- a free-standing (110) film of 6 cation layers cut from tetragonal (P42/nmc) HfO2, indexed on a 3.6 × 3.6 × 5.2 Å cell, with 1 × (O replaced by 2 F) on each face per 26 Å² cell: r2SCAN+rVV10 (remark: not checked against measurements) bulk energy of the parent phase with respect to monoclinic P21/c bulk 127.8 meV per cation